Calculated properties

| crystal | symmetry | system | method | remark | ionisation energy [eV] |
|---|---|---|---|---|---|
| strontium mercury germanide Sr2HgGe | Fm-3m | (110) slab, 5.5 Å thick layer | HSEsol+SOC | - | 2.94 |
| YWN3 | Ama2 | (100) surface, 5.6 Å film | PBEsol | - | 4.33 |
| ordered In0.6Al0.4P0.2Sb0.8(11-20) surface | R3m | 6.6 Å thick layer | r2SCAN | - | 5.11 |
| La2 O1 Se2(100) surface | Cmc21 | 6.2 Å thick layer | HISS+SOC | - | 4.98 |
| Cd4S3Te | R3m | (11-20) surface, 4.2 Å film | BLYP+D3 | - | 5.37 |
| H1 In1 K1 Sb1(11-20) surface | R3m | 6.8 Å thick layer | r2SCAN | - | 3.95 |
| rubidium iridium oxide Rb4IrO4 | I4/m | (100) slab, 8.2 Å thick layer | LDA | not the ground state | 1.12 |
| magnesium zirconium nitride MgZrN2 | I41/amd | (101) slab, 16.0 Å thick layer | HSE06 | - | 4.76 |
| BaLaAgS3 | P21/m | (010) surface, 4.2 Å film | vdW-DF2 | - | 4.67 |
| cesium selenide Cs2Se | - | (010) thin film, ~10 Å thick, outermost Cs replaced by K | MS-B86bl | - | 3.00 |
| RbScTe2 | P63/mmc | (11-20) surface, 4.3 Å film | PBEsol | - | 4.89 |
| FrOsF6 | R-3 | (11-20) surface, 8.1 Å film | PBEsol | - | 6.67 |
| indium sulfide In2S | P31m | (10-10) slab, 5.7 Å thick layer | LDA | - | 4.19 |
| alpha-Li2O(311) surface | - | 13.8 Å thick layer | PBEsol | - | 4.22 |
| Pb3SSeTe | P21/m | (010) surface, 8.7 Å film | WC | - | 4.69 |
| Ba1 La1 Ni1 O6 Ru1(100) surface | I-4 | 8.3 Å thick layer | r2SCAN+rVV10 | - | 5.34 |
| barium indium phosphide BaInP | Pnma | (100) slab, 3.8 Å thick layer | r2SCAN+SOC | - | 3.16 |
| lapieite (CuNiSbS3) | - | (010) slab, 11.1 Å thick layer | optB86b-vdW | - | 5.28 |
| BiSF | Pnma | sheet, 3 layers | LDA | - | 6.25 |
| Bi1 Sb1 Se2 Te1 | R3m | isolated sheet, 2 ML | r2SCAN+D3(BJ) | - | 5.62 |
| manganese aluminum oxide Mn2AlO6 | - | (10-10) thin film, ~8 Å thick, indexed on the ordered crystal's axes, outermost Mn replaced by Cr | LDA | - | 7.59 |
| Pb3 S1 Te3 Zn1(110) surface | Amm2 | 10.3 Å thick layer | HSE06 | - | 5.07 |
| indium gallium tungsten oxide InGaWO6 | P-421m | (100) slab, 7.0 Å thick layer | mBEEF | doubtful: the cells may differ in a second way, such as a distortion that only some of them made, so their differences needn't come from the stated change | 8.12 |
| ordered In0.5GaAl0.5Se3(001) surface | C2/c | 6.5 Å thick layer | PBEsol | - | 5.91 |
| TlCdSbCl6 | P312 | (11-20) surface, 10.2 Å film | HSEsol | - | 7.55 |
| Pt1 S1 Se1 | Cm | isolated sheet, 2 ML | HSE06+D3 | doubtful | 5.61 |
| Bi1 S3 Sb3 Te3 | Pm | isolated sheet, 1-layer-thick film | HSE06+D3 | doubtful | 5.53 |
| Ag2 K1 P1 Se4(100) surface | I-42m | 10.3 Å thick layer | r2SCAN | - | 4.80 |
| Cs2PdHgCl6 | I4/mmm | (100) surface, 14.8 Å film | HSE06 | - | 7.03 |
| ordered In0.5Al0.5As(11-20) surface | P3m1 | 12.4 Å thick layer | HLE16 | - | 6.29 |
| calcium cadmium iodide Ca2CdI6 | C2/m | isolated sheet, 2 ML | r2SCAN+D3(BJ) | - | 6.90 |
| potassium copper niobium selenide K2CuNbSe4 | Fddd | (100) slab, 5.7 Å thick layer | PBEsol | - | 3.97 |